DFT results

HSE06 gives a (101) slab of Nb2 Ru5 Ti3 in P4/mmm, #123 (thickness t = 9.0 Å) a work function Φ of 3.88 eV. DD-RSH-CAM predicts that Bi at the Sn position in Ge1 O8 Si2 Sn1 in P2, #3 (1/4 substitution) (remark: doubtful) has a computed maximum gap around the Fermi energy of 2.561 eV. HISS predicts that Bi1 P5 Rh9 in P2, #3 (distant dopant pair) (remark: doubtful: it includes the strain energy of another functional's geometry) has an energy of the pair relative to the two isolated defects of 0.303 eV. r2SCAN gives Sn at the Al position in Al1 Mg1 Ru4 Sc2 in P4/mmm, #123 (1/4 substitution) an energy of substitution of 0.48 eV. r2SCAN+rVV10 predicts that the (010) surface of Ti4Fe2As3 in Amm2 (5.5 Å film) (remark: doubtful: it includes the strain energy of another functional's geometry) has a surface energy σ of 2.04 J/m². r2SCAN+SOC gives a neutral Se vacancy defect in Pd3 Se2 in R32, #155 (45 atoms per supercell) an average DOS within approximately ±0.4 eV of the Fermi level of 0.457 states/eV per atom. r2SCAN gives the (110) surface of Mg3BN3 in P4/mmm (8.7 Å film) a VBM depth below vacuum of 3.89 eV. LDA predicts that a neutral Zn vacancy (9-fold site) in Zr2Zn3 in P4/mbm (30-atom cell, Zr-rich) (remark: doubtful: it includes the strain energy of another functional's geometry) has a formation energy of 1.78 eV. r2SCAN gives Fe at the Cu position (site 1 of 2) in As1 Cu3 S4 in Pmn21, #31 (1/12 substitution) an energy of substitution of 0.15 eV. PBEsol predicts that Ag substituting for Ni in L10 NiPt in P4/mmm (6.25% Ag) has an average DOS within approximately ±0.4 eV of the Fermi level of 1.474 states/eV per atom, a spin polarization near EF of -33.23 %, a total magnetization of the cell of 15.59 μB and a largest atomic spin magnetic moment of 0.754 μB. PBEsol gives Ge at the Sn position (next to 1 Pt and 1 Sn) in Pt1 Sn3 Sr3 in P-1, #2 (1/12 substitution) an average DOS within approximately ±0.4 eV of the Fermi level of 0.450 states/eV per atom. r2SCAN predicts that Ag2 Al5 Cu1 in Cmmm, #65 has a V/N of 15.6 Å³ per atom.